DFT results

When Si(111), with one H on each top Si atom, after replacing 7.8 H per nm² by F (1.15 nm² cell) is calculated with r2SCAN+rVV10 (remark: from a provisional projection), the baseline mean ICOHP per surviving Si–Si back bond, prior to modification, surface Si that goes on to bond 1 added F is -5.55 eV and the post-modification mean ICOHP of surviving Si-Si back bonds at surface Si bonded to 1 added F is -5.70 eV.

We ran r2SCAN+rVV10 on a rearranged form of amorphous SiO2 with OH, after adsorbing 1.4 HF per nm² (1.45 nm² cell) (remark: a rebuilt layer, which a real surface needn't reach; from a provisional projection; one patch of a glass that a learned potential made) and found that its initial-state average ICOHP of the back bonds to Si left unbroken, for surface O that gains 1 added H neighbours is -8.97 eV and its post-modification mean ICOHP of surviving back bonds to Si at surface O bonded to 1 added H is -9.43 eV.